Within r2SCAN, the YFe₂BSi (100) surface in I4mm, no. 107 (7.4 Å film) is found to have a mean distance to the nearest neighbour of 2.257 Å, a distance between the film's outermost nuclei of 5.783 Å and a shortest distance between two atoms of 2.099 Å.
Within HISS, the BaPdGe (001) surface in P2₁3, no. 198 (10.1 Å film) is found to have a work function of 3.0 eV.